r2SCAN predicts that monoclinic TaW7 [P2/m, monoclinic] (remark: doubtful: it includes the strain energy of another functional's geometry) has a ΔH_f of -0.04 eV/atom. When MnBr2 (trigonal, P-3m1) is measured, the formation enthalpy is -379 kJ/mol (298 K). LDA gives monoclinic manganese(II) bromide [C2/m, monoclinic] (remark: doubtful: it includes the strain energy of another functional's geometry) a ΔH_f of -0.79 eV/atom. revPBE predicts that orthorhombic In2GaP3 [Imm2, orthorhombic] (remark: doubtful: it includes the strain energy of another functional's geometry) has a ΔH_f of -0.30 eV/atom. PET-OMat-S (machine-learned potential) predicts that hexagonal Tl3ClBr2 [P-6m2, hexagonal] has an average volume per atom of 37.3 Å^3/atom. HSE06@PBE gives rhombohedral SrCaPt3O8 [R3m, rhombohedral] a computed smallest valence-to-conduction band gap at the same k-point of 2.738 eV. HSE06@PBE predicts that orthorhombic HfSn2SiO8 [Cmm2, orthorhombic] (-1.5% uniaxial strain along [010]) has a computed bandgap energy of 3.86 eV. revPBE+D3(BJ) predicts that rhombohedral InGa2AlS6 [R3, rhombohedral] has an average electron effective mass of 0.12 m₀. CHGNet 0.3.0 (machine-learned potential) gives orthorhombic SrCo2O3 [Cmmm, orthorhombic] (-0.8% biaxial strain in the (010) plane) (remark: doubtful: it relaxed to a cell whose proportions differ from the given one's by over 8%) an average volume per atom of 13.7 Å^3/atom. PBE gives hexagonal Ho5Fe6Co15C4 [P6/mmm, hexagonal] a ΔH_f of -0.14 eV/atom. PBE+U gives rhombohedral Rb2NaCr3F12 [R-3m, rhombohedral] a magnetic moment of 0.50 μB per atom. PBEsol predicts that hcp ruthenium (+1% biaxial strain in the (0001) plane, other dimensions held) (remark: without LO-TO splitting) has a highest optical phonon frequency at Γ of 260 1/cm. PET-OMAD-S (machine-learned potential) predicts that monoclinic CdZn3Se2Te2 [Pm, monoclinic] has a G_VRH of 21.42 GPa and a VRH Young's modulus of 56.44 GPa. PET-OMAD-S (machine-learned potential) gives Ti2TaNbRu4 [P4/mmm] (+2% uniaxial strain along [110]) an average volume per atom of 14.9 Å^3/atom. PBE gives orthorhombic AuBi4 [Ccce, orthorhombic] a computed bandgap energy of 0.00 eV. PBE+D3(BJ) gives TiZrS4 [P3m1] (+1.5% uniaxial strain along [11-20]) (remark: doubtful: the gap is so narrow that the bands may be inverted) an average electron effective mass of 1.00 m₀. LDA predicts that tetragonal CaZn3O4 [I-42m, tetragonal] (+1% uniaxial strain along [100]) has an average electron effective mass of 0.27 m₀. RPBE+SOC predicts that orthorhombic RhIrO4 [Cmmm, orthorhombic] has an electronic density of states near the Fermi level (within about 0.2 eV) of 0.497 states/eV per atom. TPSS gives monoclinic CdSnSi2O6 [C2/c, monoclinic] (+1.2% biaxial strain in the (001) plane) an average electron effective mass of 1.68 m₀. PBEsol predicts that orthorhombic YScIn2N4 [Pmmm, orthorhombic] (+3% uniaxial strain along [001], other dimensions held) (remark: without LO-TO splitting) has a highest optical phonon frequency at Γ of 533 1/cm. SevenNet-0 (machine-learned potential) predicts that rhombohedral Mg2HfSiO6 [R3, rhombohedral] has a ΔH_f of -2.92 eV/atom. PBEsol gives monoclinic TiNb3O8 [P2/m, monoclinic] a crystal density of 5.556 g/cm³, a nearest-neighbor distance averaged over all atoms of 1.993 Å, an a of 4.824 Å, a b lattice parameter of 2.921 Å, a c-axis lattice parameter of 9.643 Å and a β angle of the conventional unit cell of 90.67 degrees. r2SCAN gives rhombohedral PtCo3GeSi3 [R3, rhombohedral] (at 7.5 GPa) an electronic density of states near the Fermi level (within about 0.2 eV) of 0.410 states/eV per atom. PBE+D3(BJ) gives trigonal HgZnBiI [P3m1, trigonal] a ΔH_f of -0.11 eV/atom. PBEsol predicts that CuCo2MnGe2 [P-3m1] has an electronic density of states near the Fermi level (within about 0.2 eV) of 0.795 states/eV per atom, a DOS spin polarization near E_F of -18.35 % and a largest single-site spin moment (m_max) of 2.822 μ_B.